Computed values

tetragonal Ti$_2$CN (I4$_1$/amd), vacancy-mediated migration of La, ordered alloy, substitutional on the Ti site, paired with a Ti vacancy / optB86b-vdW on r2SCAN geometries (remark: not checked against measurements; activation energies built on it missed their lab check) / activation energy for migration within the (001) plane: 4.34 eV / upper bound on the 3D migration barrier: 4.42 eV / energy of the highest solute–vacancy exchange transition state above the lowest-energy solute–vacancy pair: 2.38 eV
MgO, pair made of a N-on-O substitution and an O vacancy (N$_{\mathrm{O}}$–V$_{\mathrm{O}}$), defect charge +2, electron spin 1/2, point symmetry ~C2 / HSE / N↑ − N↓ summed over all Mg atoms: 0.05 electrons / N↑ − N↓ summed over all N atoms: 0.80 electrons / N↑ − N↓ summed over all O atoms: 0.15 electrons